According to r²SCAN+rVV10, the (211) bcc Sb surface has a specific surface energy of 0.18 J m-2.